First-principles data

[RPBE] Co monomer on Ta(110) with a quarter of the first-layer atoms replaced by Pb (remark: the same calculation in r2SCAN+rVV10 missed its lab check on metal adatoms; the adatom is metastable, as it's lower once it enters or rearranges the surface; functionals disagree on its spin; the added element's arrangement is assumed): adsorption energy referenced to the isolated gas-phase atom (negative if bound) = -3.879 eV
[GGA-PBEsol] a single Pt adatom on Cu(111) under 3% of biaxial tension (remark: the same calculation in r2SCAN+rVV10 missed its lab check on metal adatoms): adsorption energy referenced to the isolated gas-phase atom (negative if bound) = -4.965 eV
[r2SCAN+rVV10] single adsorbed tantalum atom on (110)-oriented molybdenum strained 3% in biaxial tension (remark: this method missed its lab check on metal adatoms): adsorption energy referenced to the isolated gas-phase atom (negative if bound) = -7.173 eV
[RPBE] isolated Ni adatom on strained Pt(111) (in-plane εxx = εyy = −1.5%) (remark: the same calculation in r2SCAN+rVV10 missed its lab check on metal adatoms): adsorption energy referenced to the isolated gas-phase atom (negative if bound) = -3.342 eV
[RPBE] a single Mn adatom on Ag(111) under 1.5% of biaxial tension (remark: the same calculation in r2SCAN+rVV10 missed its lab check on metal adatoms): adsorption energy referenced to the isolated gas-phase atom (negative if bound) = -1.436 eV
[GGA-PBEsol] a single Zn adatom on Ru(10-10) (remark: the same calculation in r2SCAN+rVV10 missed its lab check on metal adatoms): adsorption energy referenced to the isolated gas-phase atom (negative if bound) = -2.301 eV